Computed values

1. orthorhombic Pb₄Ge₃Sn [Cmm2, orthorhombic]: r²SCAN density of states within about 0.2 eV of the Fermi energy 0.222 states/eV per atom